Computed values

PBEsol predicts that CaO2Sr (#187) has an a of 3.412 Å, a c-axis lattice parameter of 5.984 Å, a volumetric mass density of 4.395 g/cm^3, an average nearest-neighbor distance ⟨d_NN⟩ of 2.454 Å and a closest atom–atom distance of 2.434 Å.
PBE+D3 gives Li2ZnGe2O6 (P2) a theoretical VBM–CBM gap of 2.75 eV.